{"formula": "H2O* → OH* + H* on Cp-precovered Ir(211) (1.6 Cp/nm²)", "case": "surface cell area 1.82 nm²", "xc": "rev-vdW-DF2", "r(O···H) of the scissile bond in the transition structure [angstrom]": 1.38, "transition-state imaginary-mode wavenumber with immobile slab atoms, sign dropped [cm^-1]": 1105, "Q_ads^TS (Bader, net) [e]": -0.19, "ΔZPE‡ (forward) [eV]": -0.18}
{"formula": "CCOH* → CCO* + H* on Al/Cu-terminated η2-CuAl(001) (axes b < c < a)", "xc": "rev-vdW-DF2", "r(O···H) of the scissile bond in the transition structure [angstrom]": 1.43, "transition-state imaginary-mode wavenumber with immobile slab atoms, sign dropped [cm^-1]": 1303, "Q_ads^TS (Bader, net) [e]": -2.53, "ΔZPE‡ (forward) [eV]": -0.20}